Calculated properties

LiAlO2 [I41/amd] was studied in GGA-PBE, where its calculated band gap equals 5.75 eV.

Within r²SCAN+U, Fe$_9$NbO$_{16}$ [No. 7] is found to have a calculated band gap of 1.97 eV.

PtICl [Pc] was studied in HSE, where its calculated band gap equals 1.86 eV.

Within HSE, marcasite LiO$_2$ [No. 58] is found to have a calculated band gap of 2.22 eV.